Simulation summary

At the r²SCAN+U level, defect pyrochlore CsFe2F6 (#62) shows a C11 of 65.6 GPa, a C12 of 22.0 GPa, a C13 of 16.4 GPa, a C22 of 107 GPa, a C23 of 29.4 GPa and a C33 of 70.8 GPa.

In the lab, Ni3Ge (Pm-3m) shows a formation enthalpy of -117 kJ/mol. At the DFT (r2SCAN) level, L12 Ni3Ge (#221) shows a heat of formation of -0.24 eV/atom.

At the r²SCAN+rVV10 level, SrPdBr4 (I-4m2) shows a calculated Eg of 1.14 eV.

According to DFT (r2SCAN), Sc2InGe2 (#127) has a plasma frequency of 3.40 eV, an rms Fermi velocity ⟨v_F²⟩^(1/2) of 3.98 ×10⁵ m/s, a figure of merit ρ0λ of 18.2 ×10⁻¹⁶ Ω m², a minimum unscreened plasma frequency of 3.22 eV, a largest principal value of ωp of 3.49 eV and a ρ0λ along the best axis of 17.7 ×10⁻¹⁶ Ω m².

According to DFT (r2SCAN), Mg14NiSn (#187) has a DOS at the Fermi level of 0.34 per eV per atom.

According to DFT (r2SCAN), ScTiIr (#62) has a shear elastic modulus of 38.2 GPa, an E-modulus of 105 GPa, a Poisson's ratio σ of 0.37, a mass per unit volume of 8.69 g/cc, a bulk modulus B of 137 GPa and a universal anisotropy factor AU of 0.12.

According to DFT (r2SCAN), YPdAs (#189) has an imaginary part of the interband dielectric function at 3 eV of 14 and an imaginary part of the interband dielectric function at 5 eV of 7.8.

At the DFT (r2SCAN) level, Hf2Ti4C3P3 (#15) shows a Hf 5d PDOS per atom integrated over occupied states of 3.0, a Ti 3d PDOS per atom integrated over occupied states of 2.8, an EF-referenced center of mass of the occupied Ti 3d partial DOS of -2.69 eV, a C 2p PDOS per atom integrated over occupied states of 3.4, an EF-referenced center of mass of the occupied C 2p partial DOS of -3.27 eV and a P 3p PDOS per atom integrated over occupied states of 3.8.

According to DFT (r2SCAN), InTi4N2S (#187) has a Ti–N nearest-neighbor distance of 2.08 Å, a Ti–S nearest-neighbor distance of 2.47 Å and an In–Ti nearest-neighbor distance of 2.99 Å.

According to DFT (r2SCAN), SrAgGaGe2 (#119) has a Re(ε) at 633 nm of 6.8 and an ε″(633 nm) of 22.

At the DFT (r2SCAN) level, Sr3Ir4Si4 (#217) shows a volume of 19.6 Å^3/atom.

At the r²SCAN+rVV10 level, La6Bi3Sb2Te (#12) shows a density of states at the Fermi level with spin-orbit coupling of 0.25 per eV per atom.